## TaWC (P3m1)
DFT (r2SCAN) results
Debye temperature from elastic constants: 463.9 K